Within r2SCAN, Li3TaSe2Te2 [F-43m] (remark: doubtful: it includes the strain energy of another functional's geometry) is found to have an energy relative to the Cmm2 ordering of 3.278 meV/atom.
In2Al2P3Sb [Amm2] (Imm2 ordering) was studied in PW91 (remark: doubtful: it includes the strain energy of another functional's geometry), where its energy relative to the Cmm2 ordering equals 8.499 meV/atom.
Ti2Sn3O10 [P42/mnm] was studied in HSE06 (remark: doubtful: it includes the strain energy of another functional's geometry), where its energy relative to the Cmm2 ordering equals -4.100 meV/atom.
Hf2SnSiO8 [Cmmm] was studied in MACE-MPA-0 (machine-learned potential), where its energy relative to the Cmm2 ordering equals -13.52 meV/atom.
CdZn3S2Te2 [Cmm2] (P2 ordering) was studied in PBEsol, where its energy relative to the Cmm2 ordering equals -0.001 meV/atom.
Within BLYP, Nb4CN3 [Amm2] (P-6m2 order) (remark: doubtful: it includes the strain energy of another functional's geometry) is found to have an energy relative to the Cmm2 ordering of -0.879 meV/atom.